Computed values

Ta (Im-3m), Ti diffusion via vacancies, substitutional on the Ta site, paired with V_Ta / r2SCAN / Bader charge of Ti (at the transition state) 1.06 e / magnetic moment of Ti (at the transition state) 0.0 μB / relaxation volume (at the transition state) -8.0 Å³ / shortest Ti-Ta distance (at the transition state) 2.83 Å
bare C54-TiSi2(001), surface Ti atom (bonded to 8 Si, and to N of the adsorbate; 0.2 Å above the adsorbate-free surface's top heavy atom; one of 3 alike) beside reacted Ta(NMe2)5 (split into C8H24N4Ta (on Si and Ti) and C2H6N (on Ti)), coverage 0.64 per nm² / r2SCAN on r2SCAN+rVV10 geometries (remark: the thin slab distorts; the surface is metastable, as it has a lower form; other products may be lower) / Bader charge of Ti (ground state) 1.44 e / Bader charge of Ti (with the core hole, counting its charge) 1.04 e / range of the initial-state Ti 2p3/2 shifts over the like atoms (highest less lowest) 0.21 eV